DFT results

bare In0.5Ga0.5As(110); HSE06//r2SCAN+rVV10 (remark: the alloy is an ordered stand-in; a thin slab's edges, which may be those of its other face); E_VBM vs. vacuum level -5.28 eV; CBM energy relative to vacuum -3.84 eV
hydrogenated a-SiCN containing 39 atom % H (Si36N22C28H54 supercell), one HCl molecule; rev-vdW-DF2 on r2SCAN+rVV10 geometries (remark: not checked against measurements; the glass is a bond-switching model; for the intact gas, which may also react with the glass); E_sol (most stable site, vs. free gas, < 0 if bound, median of 5 cells) -0.48 eV
Ni(111) surface carrying 6.4 adsorbed chlorine atoms per nm², with no termination before adsorption, simulation cell with a 0.62 nm² cross-section parallel to the surface; r2SCAN+rVV10 (remark: this method missed its lab check on level shifts); φ 5.26 eV; change in surface work function compared with the surface before modification 0.32 eV
polar orthorhombic (Pca21) ZrO2 with Gd on 3.12% of the cation sites, Ga on 3.12% of the cation sites and compensating vacancies on 1.56% of the O sites, stress-free, one quasi-random Zr30GdGaO63 cell; r2SCAN+rVV10; average volume per cation 34.03 Å^3; average polar anion displacement relative to the fluorite structure 0.258 Å
hydroxylated (101) surface of α-cristobalite SiO2, 4.9 OH nm⁻², all single silanols, reaction O-Hf(NEtMe)3* + NH2 → O-Hf(NEtMe)2(NMeCHMe)* + NH3 (hydrogen abstraction by a radical; following O-H* + Hf(NEtMe)4 → O-Hf(NEtMe)3* + HNEtMe; the grafted Hf is bonded to one O and one OH of the surface), cell cross-section 1.63 nm² parallel to the surface; RPBE//r2SCAN+rVV10 (remark: not checked against measurements; no saddle was found); overall barrier height, largest energy difference between any state and a later, higher one, counting desorption 0.00 eV
AlN(0001) surface terminated by NH2 on three quarters of the top Al and by NH3 on the remaining quarter, pyridine adsorbed, cell footprint 1.00 nm²; rev-vdW-DF2//r2SCAN+rVV10 (remark: not checked against measurements; the polar slab has an unscreened field); E_ads of the molecule (negative = bound) -0.44 eV
Si(100)-(2×1) with the dangling bond of each dimer atom saturated by H, band of the skeletal bend at Si bonded to C, two O and Si (mixed with the skeletal bend at Si bonded to four Si; the higher in wavenumber of 2 such; one mode per cell) at the reacting site after the step Si-H* + Si(nPr)(OMe)3 → Si-Si(nPr)(OMe)2* + MeOH, cell covering 1.2 square nanometres; PBEsol (remark: not checked against measurements; the product may have lower forms); integrated IR absorption intensity per cell, polarised along the surface normal 1.5 km/mol
substitutional molybdenum on an tungsten site in a-Ni55W45, averaged over the different sites; r2SCAN (remark: this method missed its lab check; a learned potential made the glass; only 1 site gave a value; sites were chosen for an easy hop of the host's atom); difference in vacancy-mediated diffusion activation energy from W self-diffusion, taken as barrier difference less vacancy binding energy -0.04 eV
H2SO4-aided reaction of Si(OH)3-NH2 (SiN cluster model) with liquid water to break the Si-N bond, reactants plus 3 explicit H2O, preformed etchant complex conc. 1 M, associative mechanism; r2SCAN-D4/SMD//B3LYP-D4 (remark: this method missed its lab check); Gibbs free energy of the product complex relative to the separated reactants at 25 °C -88.7 kJ mol⁻¹
one selenium atom on suspended graphene containing a single carbon vacancy; rev-vdW-DF2 on r2SCAN+rVV10 geometries (remark: r2SCAN+rVV10 missed the one such barrier measured; only between two bound sites, not for getting free; partly strain, at r2SCAN+rVV10's lattice constant); energy barrier from its landing spot through the sheet to the opposite side 4.04 eV
cubic Y2O3 (Ia-3, #206), point defect Va_Y, q = -2, S = 1/2, 6-fold coordinated Y site with a mean O–Y distance of 2.28 Å, approximate C1 symmetry; HSE06 (remark: this charge is never the stable one); sum of O atomic spin populations 1.02 electrons; sum of Y atomic spin populations -0.02 electrons
Ti(NEtMe)4 adsorbed on hydroxylated α-Al2O3(0001), with 15.3 bridging OH per nm², undissociated, 0.73 molecules/nm²; r2SCAN+rVV10 (remark: not checked against measurements); E_ads (negative for stable adsorption) -1.03 eV
gas-phase DI channel e⁻ + SeO2F → 2e⁻ + SeOF⁺ + O; ωB97M-V//ωB97X-D3(BJ) (remark: not checked against measurements); thermodynamic threshold (T = 0 K) 12.24 eV
TaCl4* + NH3* formation from Ta(NH3)Cl4* on the (10-11) plane of ε-TaN with a terminating N layer; optB88-vdW//rev-vdW-DF2 (remark: the same calculation in rev-vdW-DF2 missed its lab check); forward barrier Ea,fwd, referenced to the adsorbed reactant 1.03 eV
gas-phase dissociation W(vinyl)F5⁺ (rearranged) → WF5 + C2H3⁺; ωB97M-V//ωB97X-D3(BJ) (remark: not checked against measurements; far from the other functionals); energy of dissociation at 0 K 1.50 eV
first intermediate in the aqueous cleavage of the Si-O bond of SiF3-OSi(NH2)3 (a cluster model of silicon oxynitride) by water (helped by H3PO4), 3 further explicit waters, etchant at 1 mol/L, associative path; at this point: adduct; ωB97M-V/SMD//B3LYP-D4; Si-O Wiberg bond order (bond to the leaving group) 0.68; intrinsic atomic orbital (IAO) charge on the Si center 2.05 e; leaving-oxygen IAO charge -1.02 e
the reaction CH3CH2OH* → CH3CH2O* + H* on Mo(110) precovered with 10.7 F per nm², 1.12 nm² cell; harmonic transition-state theory on r2SCAN+rVV10//rev-vdW-DF2 (remark: the same calculation in rev-vdW-DF2 missed its lab check on clean surfaces' barriers; the layer has a lower arrangement that the search missed; the barrier may be too high, as the path starts above the reactants' lowest state); log10 of the forward rate coefficient in s⁻¹ at 200 °C 7.1; log10 of the forward rate coefficient in s⁻¹ at 300 °C 8.2; log10 of the forward rate coefficient in s⁻¹ at 400 °C 9.0; common logarithm of the rate constant of the back reaction in s⁻¹ per site, at 300 °C and unit coverages -3.3
Al (Fm-3m, #225), close-packed B-type step (triangular microfacet) on the (111) surface, non-reconstructed, one atomic layer in height; RPBE on rescaled PBEsol geometries (remark: the same calculation in r2SCAN+rVV10 missed its lab check; not converged with the slab's thickness or the k-mesh; not resolved from 1); ratio of step energies (this one's per length to that of the A step (close-packed, with a square microfacet)) 1.04
InGaZnO4 in the amorphous phase, O atom (of a hydroxyl; neighbours Ga at 1.90 Å (which has 4 O), In at 2.25 Å (6 O); H at 0.988 Å; 0.99 Å from the defect) at interstitial H (charge -1; as a hydroxyl; nearest metals Ga at 2.4 Å, In at 2.6 Å, Ga at 2.7 Å, Zn at 2.8 Å and In at 3.3 Å); r2SCAN (remark: not checked against measurements; a learned potential made the glass; it may ionize in a larger cell; metals trap two of the electrons, and in HSE06 such forms are almost never as stable as charge +1; without the cell's charged background, about 0.2 eV higher per unit of positive charge; with the core hole its sign may differ); initial-state O 1s core-level shift (CLS) from the mean O binding energy in the defect-free film 0.88 eV; initial-state oxygen 1s core-electron binding energy minus that of the same atom without the defect 0.77 eV
gas-phase protolysis Pt(CH3)2(cod) + HCOOH → Pt(HCOO)(CH3)(cod) + CH4, cod: 1,5-cyclooctadiene; ωB97X-D3(BJ); 298 K reaction entropy at 1 bar -27.9 J/(mol K); ΔZPE_rxn -2.9 kJ mol⁻¹
surface reaction CH3NHCHCH2_ads → CH3NHCCH2_ads + H_ads on CoSi(100), Co/Si termination; rev-vdW-DF2 (remark: not checked against measurements); reaction energy with each species adsorbed separately 0.48 eV
isolated neutral N–Pd atom pair, lowest electronic state found, relative to the separated-atom limit; scalar-relativistic MP2 (remark: not checked against measurements); energy relative to the separated atoms at R = 0.45 Å 890.0 eV; energy relative to the separated atoms at R = 0.5 Å 662.1 eV; energy relative to the separated atoms at R = 0.6 Å 363.9 eV; energy relative to the separated atoms at R = 0.7 Å 198.8 eV; energy relative to the separated atoms at R = 0.8 Å 110.7 eV; energy relative to the separated atoms at R = 0.9 Å 62.99 eV
non-crystalline Si3N4 with 4.3 surface NH2 and 4.3 surface NH per square nanometer, tricarbonyl(trimethylenemethane)ruthenium adsorbed on a full inhibitor layer of butanoic acid (bound by nPrCOOH + NH2* → C4H7O2* + NH3; 4.3 per nm²), less one molecule per cell,, cell footprint 1.16 nm², gas pressure set to 10 Pa; transition-state theory on HSE06-D3(BJ)//r2SCAN+rVV10 (remark: not checked against measurements; one patch of a glass that a learned potential made; the slab has a lower form; with estimated vibrations); log10 of the equilibrium fractional coverage by the intact molecule at 250 °C, ignoring reactions -8.6
gaseous GeCl(OEt)⁻, doublet, anion of: chloro(ethoxo)germanium; ωB97X-D3(BJ); energy of zero-point vibrations 1.920 eV